Simulation summary

[DFT (r2SCAN)] Mg3Rh2Pt in P-3m1, No. 164: electrons per atom (filled shells, Rh 4d) = 8.9, band centre from the Fermi level (filled shells, Rh 4d) = -1.78 eV, electrons per atom (filled shells, Pt 5d) = 9.4, band centre from the Fermi level (filled shells, Pt 5d) = -3.14 eV
[r2SCAN+U] Ba4YCo3O12 in Cm, No. 8: electrons per atom (filled shells, O 2p) = 5.0, band centre from the valence band top (filled shells, O 2p) = -2.30 eV
[DFT (r2SCAN)] La2IrPd in P21/m: electrons per atom (filled shells, La 5d) = 2.1, band centre from the Fermi level (filled shells, La 5d) = -2.47 eV, electrons per atom (filled shells, La 4f) = 0.2, band centre from the Fermi level (filled shells, La 4f) = -2.12 eV, electrons per atom (filled shells, Ir 5d) = 8.1, band centre from the Fermi level (filled shells, Ir 5d) = -2.36 eV
[r2SCAN+rVV10] CsRbGeSe3 in C2/m: electrons per atom (filled shells, Cs 5p) = 6.0, band centre from the valence band top (filled shells, Cs 5p) = -7.69 eV, electrons per atom (filled shells, Rb 4p) = 6.0, band centre from the valence band top (filled shells, Rb 4p) = -10.25 eV, electrons per atom (filled shells, Ge 4s) = 1.3, band centre from the valence band top (filled shells, Ge 4s) = -9.11 eV
[DFT (r2SCAN)] Ti2AlC MAX phase: electrons per atom (filled shells, Ti 3d) = 2.8, band centre from the Fermi level (filled shells, Ti 3d) = -2.20 eV, electrons per atom (filled shells, Al 3p) = 2.4, band centre from the Fermi level (filled shells, Al 3p) = -2.50 eV, electrons per atom (filled shells, C 2p) = 3.3, band centre from the Fermi level (filled shells, C 2p) = -3.41 eV
[DFT (r2SCAN)] Nd10Au3As8O10 in I4/m, No. 87: electrons per atom (filled shells, Nd 5d) = 1.4, band centre from the Fermi level (filled shells, Nd 5d) = -4.53 eV, electrons per atom (filled shells, Au 5d) = 9.5, band centre from the Fermi level (filled shells, Au 5d) = -5.37 eV, electrons per atom (filled shells, As 4s) = 1.7, band centre from the Fermi level (filled shells, As 4s) = -11.00 eV
[r2SCAN+U] CsK2V3F12 in P-1, No. 2: electrons per atom (filled shells, Cs 5p) = 5.9, band centre from the valence band top (filled shells, Cs 5p) = -6.98 eV, electrons per atom (filled shells, K 3p) = 6.0, band centre from the valence band top (filled shells, K 3p) = -12.94 eV, electrons per atom (filled shells, V 3d) = 2.9, band centre from the valence band top (filled shells, V 3d) = -2.45 eV
[DFT (r2SCAN)] AgZn2 in Fd-3m: electrons per atom (filled shells, Ag 4d) = 9.9, band centre from the Fermi level (filled shells, Ag 4d) = -5.07 eV, electrons per atom (filled shells, Zn 3d) = 10, band centre from the Fermi level (filled shells, Zn 3d) = -8.05 eV
[DFT (r2SCAN)] Zr2Ga2Al in P4/mbm, No. 127: electrons per atom (filled shells, Zr 4d) = 3.1, band centre from the Fermi level (filled shells, Zr 4d) = -2.22 eV, electrons per atom (filled shells, Ga 4s) = 1.0, band centre from the Fermi level (filled shells, Ga 4s) = -7.41 eV, electrons per atom (filled shells, Ga 4p) = 2.4, band centre from the Fermi level (filled shells, Ga 4p) = -3.22 eV
[r2SCAN+rVV10] C7H6OS in P-1, No. 2: electrons per atom (filled shells, C 2p) = 2.8, band centre from the valence band top (filled shells, C 2p) = -4.50 eV, electrons per atom (filled shells, H 1s) = 0.7, band centre from the valence band top (filled shells, H 1s) = -5.38 eV, electrons per atom (filled shells, O 2p) = 4.6, band centre from the valence band top (filled shells, O 2p) = -3.03 eV
[DFT (r2SCAN)] Sc4Ni2RhZn in R-3m, No. 166: electrons per atom (filled shells, Sc 3d) = 1.9, band centre from the Fermi level (filled shells, Sc 3d) = -2.12 eV, electrons per atom (filled shells, Ni 3d) = 8.9, band centre from the Fermi level (filled shells, Ni 3d) = -1.98 eV, electrons per atom (filled shells, Rh 4d) = 8.4, band centre from the Fermi level (filled shells, Rh 4d) = -2.95 eV
[r2SCAN+rVV10] YAgUS4 in Imma, No. 74: electrons per atom (filled shells, S 3p) = 4.6, band centre from the Fermi level (filled shells, S 3p) = -3.59 eV
[DFT (r2SCAN)] Ca12Ni6Ga in Im-3: electrons per atom (filled shells, Ni 3d) = 9.1, band centre from the Fermi level (filled shells, Ni 3d) = -1.52 eV, electrons per atom (filled shells, Ga 4s) = 1.7, band centre from the Fermi level (filled shells, Ga 4s) = -5.53 eV, electrons per atom (filled shells, Ga 4p) = 3.4, band centre from the Fermi level (filled shells, Ga 4p) = -1.01 eV
[r2SCAN+rVV10] C20H14N4O4 in P-1, No. 2: electrons per atom (filled shells, C 2p) = 2.8, band centre from the valence band top (filled shells, C 2p) = -5.13 eV, electrons per atom (filled shells, H 1s) = 0.7, band centre from the valence band top (filled shells, H 1s) = -6.15 eV, electrons per atom (filled shells, O 2p) = 4.4, band centre from the valence band top (filled shells, O 2p) = -3.95 eV
[DFT (r2SCAN)] Cu14AuAs in Amm2, No. 38: electrons per atom (filled shells, As 4p) = 3.9, band centre from the Fermi level (filled shells, As 4p) = -5.02 eV
[DFT (r2SCAN)] Ce2CrIrP2O2 in P-4m2: electrons per atom (filled shells, Ir 5d) = 8.0, band centre from the Fermi level (filled shells, Ir 5d) = -3.84 eV, electrons per atom (filled shells, P 3p) = 3.6, band centre from the Fermi level (filled shells, P 3p) = -4.39 eV, electrons per atom (filled shells, O 2p) = 4.6, band centre from the Fermi level (filled shells, O 2p) = -4.82 eV
[DFT (r2SCAN)] Ca2NiIrZn in Imm2, No. 44: electrons per atom (filled shells, Ni 3d) = 9.1, band centre from the Fermi level (filled shells, Ni 3d) = -1.46 eV, electrons per atom (filled shells, Ir 5d) = 8.7, band centre from the Fermi level (filled shells, Ir 5d) = -2.25 eV, electrons per atom (filled shells, Zn 3d) = 10, band centre from the Fermi level (filled shells, Zn 3d) = -7.19 eV
[DFT (r2SCAN)] Ti2SnP in R3m: electrons per atom (filled shells, Ti 3d) = 3.1, band centre from the Fermi level (filled shells, Ti 3d) = -2.20 eV, electrons per atom (filled shells, Sn 5s) = 1.5, band centre from the Fermi level (filled shells, Sn 5s) = -7.59 eV, electrons per atom (filled shells, Sn 5p) = 2.8, band centre from the Fermi level (filled shells, Sn 5p) = -2.94 eV
[DFT (r2SCAN)] Pt14AgSb in Cmmm, No. 65: electrons per atom (filled shells, Pt 5d) = 9.0, band centre from the Fermi level (filled shells, Pt 5d) = -3.24 eV, electrons per atom (filled shells, Ag 4d) = 9.8, band centre from the Fermi level (filled shells, Ag 4d) = -4.90 eV, electrons per atom (filled shells, Sb 5s) = 1.6, band centre from the Fermi level (filled shells, Sb 5s) = -10.47 eV
[r2SCAN+rVV10] RbAg2AsSe4 in I222, No. 23: electrons per atom (filled shells, Rb 4p) = 6.0, band centre from the valence band top (filled shells, Rb 4p) = -11.17 eV, electrons per atom (filled shells, Ag 4d) = 9.8, band centre from the valence band top (filled shells, Ag 4d) = -4.18 eV, electrons per atom (filled shells, As 4s) = 1.5, band centre from the valence band top (filled shells, As 4s) = -13.43 eV
[r2SCAN+rVV10] Tl2PbCeSe4 in P2/m, No. 10: electrons per atom (filled shells, Ce 5d) = 2.1, electrons per atom (filled shells, Ce 4f) = 1.0, band centre from the valence band top (filled shells, Ce 4f) = -1.27 eV, electrons per atom (filled shells, Se 4p) = 4.5, band centre from the valence band top (filled shells, Se 4p) = -2.25 eV
[DFT (r2SCAN)] CaAu4ZnAl2 in R-3m, No. 166: electrons per atom (filled shells, Au 5d) = 9.7, band centre from the Fermi level (filled shells, Au 5d) = -5.28 eV, electrons per atom (filled shells, Zn 3d) = 10, band centre from the Fermi level (filled shells, Zn 3d) = -8.10 eV, electrons per atom (filled shells, Al 3p) = 2.7, band centre from the Fermi level (filled shells, Al 3p) = -3.78 eV
[DFT (r2SCAN)] LaRu2In2B in P4/mmm, No. 123: electrons per atom (filled shells, In 5s) = 1.0, band centre from the Fermi level (filled shells, In 5s) = -6.16 eV, electrons per atom (filled shells, In 5p) = 2.0, band centre from the Fermi level (filled shells, In 5p) = -2.69 eV, electrons per atom (filled shells, B 2p) = 2.2, band centre from the Fermi level (filled shells, B 2p) = -3.30 eV
[DFT (r2SCAN)] V5Fe6Ga in Immm, No. 71: electrons per atom (filled shells, V 3d) = 3.9, band centre from the Fermi level (filled shells, V 3d) = -2.43 eV, electrons per atom (filled shells, Fe 3d) = 6.7, band centre from the Fermi level (filled shells, Fe 3d) = -2.99 eV, electrons per atom (filled shells, Ga 4s) = 1.3, band centre from the Fermi level (filled shells, Ga 4s) = -7.74 eV
[r2SCAN+rVV10] Cs2RbLaBr6 in P2_1/c, No. 14: electrons per atom (filled shells, Cs 5p) = 6.0, band centre from the valence band top (filled shells, Cs 5p) = -6.19 eV, electrons per atom (filled shells, Rb 4p) = 6.0, band centre from the valence band top (filled shells, Rb 4p) = -8.69 eV, electrons per atom (filled shells, La 5d) = 1.6, electrons per atom (filled shells, La 4f) = 0.2
[DFT (r2SCAN)] anti-post-perovskite V3PN: electrons per atom (filled shells, V 3d) = 3.9, band centre from the Fermi level (filled shells, V 3d) = -2.65 eV, electrons per atom (filled shells, P 3p) = 3.7, band centre from the Fermi level (filled shells, P 3p) = -5.33 eV, electrons per atom (filled shells, N 2p) = 4.1, band centre from the Fermi level (filled shells, N 2p) = -6.27 eV
[r2SCAN+rVV10] C23H27N3O3S in P1, No. 1: electrons per atom (filled shells, C 2p) = 2.8, band centre from the valence band top (filled shells, C 2p) = -5.58 eV, electrons per atom (filled shells, H 1s) = 0.6, band centre from the valence band top (filled shells, H 1s) = -6.30 eV, electrons per atom (filled shells, O 2p) = 4.9, band centre from the valence band top (filled shells, O 2p) = -3.66 eV
[DFT (r2SCAN)] La2Pt3Ga4Sn in P-4m2: electrons per atom (filled shells, Ga 4s) = 1.1, band centre from the Fermi level (filled shells, Ga 4s) = -6.70 eV, electrons per atom (filled shells, Ga 4p) = 2.1, band centre from the Fermi level (filled shells, Ga 4p) = -3.17 eV, electrons per atom (filled shells, Sn 5s) = 1.2, band centre from the Fermi level (filled shells, Sn 5s) = -8.00 eV
[DFT (r2SCAN)] Mg3Rh2Cu in Cmmm: electrons per atom (filled shells, Rh 4d) = 8.9, band centre from the Fermi level (filled shells, Rh 4d) = -2.04 eV, electrons per atom (filled shells, Cu 3d) = 9.8, band centre from the Fermi level (filled shells, Cu 3d) = -3.08 eV
[DFT (r2SCAN)] La3Mg4Ir4 in Immm, No. 71: electrons per atom (filled shells, La 5d) = 2.3, band centre from the Fermi level (filled shells, La 5d) = -2.64 eV, electrons per atom (filled shells, La 4f) = 0.2, band centre from the Fermi level (filled shells, La 4f) = -1.76 eV, electrons per atom (filled shells, Ir 5d) = 8.4, band centre from the Fermi level (filled shells, Ir 5d) = -2.12 eV
[DFT (r2SCAN)] La4ZnGaN in Cmcm, No. 63: electrons per atom (filled shells, Ga 4s) = 1.2, band centre from the Fermi level (filled shells, Ga 4s) = -5.72 eV, electrons per atom (filled shells, Ga 4p) = 2.3, band centre from the Fermi level (filled shells, Ga 4p) = -1.09 eV, electrons per atom (filled shells, N 2p) = 3.9, band centre from the Fermi level (filled shells, N 2p) = -3.00 eV
[DFT (r2SCAN)] Cr5SnSe8 in Cm, No. 8: electrons per atom (filled shells, Cr 3d) = 4.8, band centre from the Fermi level (filled shells, Cr 3d) = -2.68 eV, electrons per atom (filled shells, Sn 5s) = 1.9, band centre from the Fermi level (filled shells, Sn 5s) = -6.79 eV, electrons per atom (filled shells, Sn 5p) = 1.7, electrons per atom (filled shells, Se 4p) = 4.6